Within PBE, an isolated sheet of SnS2 (biaxially strained in plane by +3%) is found to have a VBM depth below vacuum of 6.99 eV. Within PBE+D3(BJ), ordered MoSe0.5Te1.5 [P3m1, trigonal] (+2% axial strain in the [11-20] direction) is found to have a lowest q = 0 optical phonon frequency ν_opt (minus sign if imaginary) of 29.91 cm⁻¹.